Simulation summary

formula  space group  system  functional  formation energy [eV atom⁻¹]
Ba2GaN2  I4/mmm  -  optB86b-vdW  -0.62
NbS4  P4/mcc  -  DFT-r2SCAN  -0.65
SrCd2Sb2  Pnma  -  r²SCAN+rVV10  -0.55
Zr2CoCuGe2  I-42d  -  DFT-r2SCAN  -0.62
PbBi3  R-3m  -  r²SCAN+rVV10  0.04
Ta4CN  P-3m1  -  DFT-r2SCAN  -0.81
YBiAlTe3  P-3m1  -  r²SCAN+D4  -0.86
hafnium ditelluride  R-3m  -  r²SCAN+D4  -0.98
NaBC5  P-6m2  -  DFT-HSE06  -0.07
AlMoO4  C2/m  -  DFT-HSE06  -2.42
CeBiNTe2  P4/nmm  -  DFT-r2SCAN  -0.94
Mg2ZrH6  P-3m1  no spin  DFT-r2SCAN  -0.35